r2SCAN predicts that YCoIn2 [Pmma] has a volume of 21.5 Å³ per atom. r2SCAN gives cubic Ba4Mo3TcO12 [Im-3m, #229] a heat of formation of -2.58 eV atom⁻¹. r2SCAN+U predicts that monoclinic Mg4CoFe10O20 [C2/c, #15] has a heat of formation of -2.01 eV atom⁻¹. r2SCAN gives Chinese purple (BaCuSi2O6) [I4_1/acd, #142] a maximum local magnetic moment of 0.67 μB, a J_s of 0.00 T and a min(E_non-FM) − E_FM of -6 meV per magnetic atom. r2SCAN gives monoclinic FeV2S4 [C2/m, #12] a volume of 16.6 Å³ per atom. r2SCAN gives orthorhombic SrInRuO5 [P2_12_12_1, #19] a magnetization M of 0.00 Bohr magnetons per atom. AMSET (on r2SCAN's bands) gives ZnTe [R3m] (light: 520, lifetime: 1, gap: HSE06, bands: semilocal) an electron mobility μ_n in the solar cell of 729.9 cm2/V·s and a hole drift mobility in the PV cell of 90.8 cm2/V·s. r2SCAN predicts that ScFeAsTe [P3m1] has a crystallographic density D_x of 5.44 g/cm³, a signed distance to the hull of all other phases (positive above) of 155 meV per atom, a cohesive energy of the solid of 4.21 eV atom⁻¹ and a density of states at the Fermi level of 0.16 per eV per atom. r2SCAN+rVV10 gives tetragonal UReO6 [P4/mmm, #123] a volume of 15.5 Å³ per atom. HSE06 predicts that SO2 [Aea2] has a theoretical min. direct gap of 4.87 eV. r2SCAN+rVV10 gives Pb2S [P4/nmm] a volume of 27.8 Å³ per atom. r2SCAN gives orthorhombic CeTiGe2 [Pbcm, #57] a maximum local magnetic moment of 1.08 μB, a J_s of 0.00 T, an abs((N_↑ − N_↓)/(N_↑ + N_↓)) at E_F of 0.00 % and a min(E_non-FM) − E_FM of -9 meV per magnetic atom. the learned potential PET-MAD, at its own relaxed structure and not DFT's predicts that tetragonal Ta2Pt [I4/mmm, #139] has a MLIP-relaxed volume of 17.09 Å³ per atom, a MLIP formation energy (MLIP-relaxed structures) of -0.412 eV atom⁻¹ and an energy relative to competing phases from a machine-learning potential at its own optimized geometries of 88 meV per atom. r2SCAN gives the tetragonal Li9Be2As2O2Cl3 (103) surface [I4/mmm, #139] a surface energy of 0.56 J m-2. r2SCAN predicts that CoZnB [Cmcm] (remark: the magnetic order is undecided) has a maximum local magnetic moment of 0.80 μB, a J_s of 0.00 T, an abs((N_↑ − N_↓)/(N_↑ + N_↓)) at E_F of 0.00 % and a min(E_non-FM) − E_FM of -1 meV per magnetic atom. r2SCAN, for the best-conducting or the mean polarisation predicts that orthorhombic iridium monosilicide (wavelength: 633, thickness: 10) (remark: above a zero of ε1 at 1.56 eV that is too damped to count) has a lowest plasmon energy (best-conducting or mean polarization) of 23.51 eV. PBEsol+DMFT at 600 K with a fixed double counting, paramagnetic predicts that orthorhombic HfNiSi [Pnma, #62] (double counting: fixed, bands: pbesol, kelvin: 600) has a DMFT spectral gap in the paramagnetic state of 0.0 eV, a DMFT mass renormalization of 1.15, a Sommerfeld parameter γ per f.u. in dynamical mean-field theory (DMFT) of 1.2 mJ/(mol K²), a largest screened local moment along one axis from paramagnetic DMFT of 0.02 μB and a largest DMFT instantaneous local moment m_inst along the spin quantisation axis of 1.02 μB. r2SCAN+rVV10 predicts that Hg2GeBi4 [P21/m] has a crystallographic density D_x of 9.85 g/cm³, a signed distance to the hull of all other phases (positive above) of 45 meV per atom, a cohesive energy of the solid of 2.20 eV atom⁻¹ and a density of states at the Fermi level of 0.19 per eV per atom. r2SCAN gives hexagonal YCo2GaO5 [P6_3/mmc, #194] a volume of 12.2 Å³ per atom. r2SCAN predicts that the orthorhombic ordered Ba0.25Sr1.75TiTcO6 (010) surface [Pmmm, #47] (remark: may be polar) has a surface energy of 1.74 J m-2. r2SCAN gives orthorhombic Ca2AgAuAs2 [Pmmn, #59] a shear modulus μ of 32 GPa and a Young's modulus of 83 GPa. r2SCAN+U gives orthorhombic NiTeO4 [Pnc2, #30] a theoretical E_gap of 1.56 eV. DD-r2SCANH gives monoclinic magnesium metasilicate [Cc, #9] an E_g^dir − E_g (DD-r2SCANH) of 0.00 eV. r2SCAN predicts that hexagonal Mn3Al10 [P6_3/mmc, #194] has an E(lowest collinear) − E(spin spiral) of 0.0 meV per magnetic atom, a spin-spiral twist rate q of 0 ° per nm and a deviation from collinearity of the nearest mutually rotated spins in the spin spiral of 0.00 °. r2SCAN gives orthorhombic Pd7In5 [Immm, #71] an incompressibility of 136 GPa. r2SCAN+rVV10 predicts that Pb2PoS [R-3m] has a heat of formation of -0.46 eV atom⁻¹. r2SCAN+DMFT at 600 K with a fixed double counting, paramagnetic predicts that monoclinic Ni3Pd13Te2 [C2/m, #12] (double counting: fixed, bands: r2scan, kelvin: 600) has a DMFT spectral gap in the paramagnetic state of 0.0 eV, a largest screened local moment along one axis from paramagnetic DMFT of 0.69 μB and a largest DMFT instantaneous local moment m_inst along the spin quantisation axis of 1.07 μB. r2SCAN+U predicts that orthorhombic TiVO4 [Cmmm, #65] (remark: without LO-TO splitting) has a maximum zone-center phonon frequency (no LO-TO splitting) of 815 1/cm. r2SCAN predicts that the (021) surface of KTlBiF6 [Cmmm] has an ionization potential (IP) of 6.82 eV. r2SCAN gives orthorhombic Ga2WN4 [Pmn2_1, #31] a heat of formation of -0.38 eV atom⁻¹. r2SCAN predicts that orthorhombic AuSn2 [Cmce, #64] (non-spin-polarized) has a crystallographic density D_x of 9.78 g/cm³, a cohesive energy of the solid of 3.32 eV atom⁻¹ and a density of states at the Fermi level of 0.409 per eV per atom. Experiment gives AuSn2 (ε, orthorhombic, Pbca) a density of 10.07 g/cm³. r2SCAN+rVV10 predicts that triclinic Ag4MnO3S [P1, #1] has a crystallographic density D_x of 7.13 g/cm³, a signed distance to the hull of all other phases (positive above) of 59 meV per atom, a cohesive energy of the solid of 3.98 eV atom⁻¹ and a density of states at the Fermi level of 0.12 per eV per atom.